Calculated properties

VHg3S2F6 (space group C2/m, no. 12) | r²SCAN+U+rVV10 | effective mass of holes within the layers 3.4 m₀ | m_dh* 4.8 m₀ | 300 K effective density of valence-band states N_V 2.7e+20 cm^-3 | splitting between the top valence band and the next same-spin band 1.22 eV | separation of the valence-band edges of the two spin channels 1.24 eV
CrKH2F6 (space group C2/c, no. 15) | r²SCAN+U | effective mass of holes within the layers 13 m₀ | m_dh* 13 m₀ | 300 K effective density of valence-band states N_V 1.1e+21 cm^-3 | splitting between the top valence band and the next same-spin band 0.00 eV | separation of the valence-band edges of the two spin channels 2.12 eV
MnHfF6 (space group C2/m) | r²SCAN+U+rVV10 | effective mass of holes within the layers 1.4 m₀ | m_dh* 5.1 m₀ | 300 K effective density of valence-band states N_V 2.9e+20 cm^-3 | splitting between the top valence band and the next same-spin band 0.31 eV | separation of the valence-band edges of the two spin channels 2.78 eV
C12H12GdNaO12 (space group C2221, no. 20) | r²SCAN+rVV10 | effective mass of holes within the layers 2.1 m₀ | m_dh* 5.5 m₀ | 300 K effective density of valence-band states N_V 3.2e+20 cm^-3 | splitting between the top valence band and the next same-spin band 0.25 eV | separation of the valence-band edges of the two spin channels 0.00 eV
CrHoBr6 (space group C2, no. 5) | r²SCAN+U+rVV10 | effective mass of holes within the layers 3.6 m₀ | m_dh* 2.7 m₀ | 300 K effective density of valence-band states N_V 1.1e+20 cm^-3 | splitting between the top valence band and the next same-spin band 0.05 eV | separation of the valence-band edges of the two spin channels 0.08 eV
FeMn5O12 (space group C2/m, no. 12) | r²SCAN+U+rVV10 | effective mass of holes within the layers 3.2 m₀ | m_dh* 3.7 m₀ | 300 K effective density of valence-band states N_V 1.8e+20 cm^-3 | splitting between the top valence band and the next same-spin band 0.33 eV | separation of the valence-band edges of the two spin channels 0.17 eV
MoRbH2Cl8 (space group P-1, no. 2) | r²SCAN+U+rVV10 | effective mass of holes within the layers 5.7 m₀ | m_dh* 5.1 m₀ | 300 K effective density of valence-band states N_V 2.9e+20 cm^-3 | splitting between the top valence band and the next same-spin band 0.35 eV | separation of the valence-band edges of the two spin channels 0.48 eV
LiTi2Cl6 (space group C2/m) | r²SCAN+U+rVV10 | effective mass of holes within the layers 4.4 m₀ | m_dh* 10 m₀ | 300 K effective density of valence-band states N_V 8e+20 cm^-3 | splitting between the top valence band and the next same-spin band 0.31 eV | separation of the valence-band edges of the two spin channels 2.63 eV
AmCrO6 (space group C2, no. 5) | r²SCAN+rVV10 | effective mass of holes within the layers 4.9 m₀ | m_dh* 6.2 m₀ | 300 K effective density of valence-band states N_V 3.8e+20 cm^-3 | splitting between the top valence band and the next same-spin band 0.20 eV | separation of the valence-band edges of the two spin channels 0.28 eV
C8H20Cl4CuN2O4 (space group P21/c, no. 14) | r²SCAN+rVV10 | effective mass of holes within the layers 1.8 m₀ | m_dh* 2.0 m₀ | 300 K effective density of valence-band states N_V 6.9e+19 cm^-3 | splitting between the top valence band and the next same-spin band 0.00 eV | separation of the valence-band edges of the two spin channels 0.45 eV
VPu2Cl8 (space group C2/m, no. 12) | r²SCAN+U+rVV10 | effective mass of holes within the layers 5.6 m₀ | m_dh* 6.6 m₀ | 300 K effective density of valence-band states N_V 4.2e+20 cm^-3 | splitting between the top valence band and the next same-spin band 0.07 eV | separation of the valence-band edges of the two spin channels 2.04 eV
PuMgCl6 (space group C2/m, no. 12) | r²SCAN+rVV10 | effective mass of holes within the layers 1.9 m₀ | m_dh* 1.4 m₀ | 300 K effective density of valence-band states N_V 4.3e+19 cm^-3 | splitting between the top valence band and the next same-spin band 0.23 eV | separation of the valence-band edges of the two spin channels 0.46 eV
PuHgCl6 (space group C2/m, no. 12) | r²SCAN+rVV10 | effective mass of holes within the layers 1.3 m₀ | m_dh* 3.6 m₀ | 300 K effective density of valence-band states N_V 1.7e+20 cm^-3 | splitting between the top valence band and the next same-spin band 0.08 eV | separation of the valence-band edges of the two spin channels 0.18 eV
Pm2MnCl8 (space group C2/m) | r²SCAN+U+rVV10 | effective mass of holes within the layers 7.8 m₀ | m_dh* 6.1 m₀ | 300 K effective density of valence-band states N_V 3.8e+20 cm^-3 | splitting between the top valence band and the next same-spin band 0.16 eV | separation of the valence-band edges of the two spin channels 0.65 eV
TiOI (space group Pmmn, no. 59) | r²SCAN+U+rVV10 | effective mass of holes within the layers 2.3 m₀ | m_dh* 6.0 m₀ | 300 K effective density of valence-band states N_V 3.7e+20 cm^-3 | splitting between the top valence band and the next same-spin band 0.15 eV | separation of the valence-band edges of the two spin channels 0.32 eV
CrAgP2Se6 (space group C2, no. 5) | r²SCAN+rVV10 | effective mass of holes within the layers 0.88 m₀ | m_dh* 0.75 m₀ | 300 K effective density of valence-band states N_V 1.6e+19 cm^-3 | splitting between the top valence band and the next same-spin band 0.22 eV | separation of the valence-band edges of the two spin channels 0.07 eV
NpTlBr4 (space group C2/c, no. 15) | r²SCAN+rVV10 | effective mass of holes within the layers 6.2 m₀ | m_dh* 6.8 m₀ | 300 K effective density of valence-band states N_V 4.5e+20 cm^-3 | splitting between the top valence band and the next same-spin band 0.00 eV | separation of the valence-band edges of the two spin channels 1.38 eV
Ni(PF6)2 (space group P-1) | r²SCAN+U+rVV10 | effective mass of holes within the layers 12 m₀ | m_dh* 13 m₀ | 300 K effective density of valence-band states N_V 1.1e+21 cm^-3 | splitting between the top valence band and the next same-spin band 0.09 eV | separation of the valence-band edges of the two spin channels 0.14 eV
PtInF6 (space group C2/m) | r²SCAN+rVV10 | effective mass of holes within the layers 5.4 m₀ | m_dh* 6.4 m₀ | 300 K effective density of valence-band states N_V 4.1e+20 cm^-3 | splitting between the top valence band and the next same-spin band 1.12 eV | separation of the valence-band edges of the two spin channels 0.97 eV
VSBr (space group P21/m, no. 11) | r²SCAN+rVV10 | effective mass of holes within the layers 2.8 m₀ | m_dh* 1.4 m₀ | 300 K effective density of valence-band states N_V 4.3e+19 cm^-3 | splitting between the top valence band and the next same-spin band 0.55 eV | separation of the valence-band edges of the two spin channels 1.46 eV
FeMnBr4 (space group C2/m, no. 12) | r²SCAN+U+rVV10 | effective mass of holes within the layers 1.4 m₀ | m_dh* 2.2 m₀ | 300 K effective density of valence-band states N_V 8e+19 cm^-3 | splitting between the top valence band and the next same-spin band 0.01 eV | separation of the valence-band edges of the two spin channels 0.31 eV
TcPdO5 (space group P1, no. 1) | r²SCAN+rVV10 | effective mass of holes within the layers 2.2 m₀ | m_dh* 7.7 m₀ | 300 K effective density of valence-band states N_V 5.3e+20 cm^-3 | splitting between the top valence band and the next same-spin band 0.09 eV | separation of the valence-band edges of the two spin channels 0.00 eV
Ge3MoF9 (space group Cc, no. 9) | r²SCAN+U | effective mass of holes within the layers 8.9 m₀ | m_dh* 5.3 m₀ | 300 K effective density of valence-band states N_V 3e+20 cm^-3 | splitting between the top valence band and the next same-spin band 0.00 eV | separation of the valence-band edges of the two spin channels 0.52 eV
Mn5PbBr12 (space group C2/m, no. 12) | r²SCAN+U+rVV10 | effective mass of holes within the layers 2.3 m₀ | m_dh* 4.1 m₀ | 300 K effective density of valence-band states N_V 2.1e+20 cm^-3 | splitting between the top valence band and the next same-spin band 0.01 eV | separation of the valence-band edges of the two spin channels 0.09 eV
NpMnSe4 (space group P2/m, no. 10) | r²SCAN+rVV10 | effective mass of holes within the layers 0.86 m₀ | m_dh* 1.6 m₀ | 300 K effective density of valence-band states N_V 5.1e+19 cm^-3 | splitting between the top valence band and the next same-spin band 0.06 eV | separation of the valence-band edges of the two spin channels 0.25 eV
Ni3Tl2F8 (space group C2/m, no. 12) | r²SCAN+U | effective mass of holes within the layers 5.0 m₀ | m_dh* 2.8 m₀ | 300 K effective density of valence-band states N_V 1.2e+20 cm^-3 | splitting between the top valence band and the next same-spin band 0.30 eV | separation of the valence-band edges of the two spin channels 0.09 eV
VSrI4 (space group C2/m, no. 12) | r²SCAN+U+rVV10 | effective mass of holes within the layers 3.2 m₀ | m_dh* 3.1 m₀ | 300 K effective density of valence-band states N_V 1.4e+20 cm^-3 | splitting between the top valence band and the next same-spin band 0.04 eV | separation of the valence-band edges of the two spin channels 0.53 eV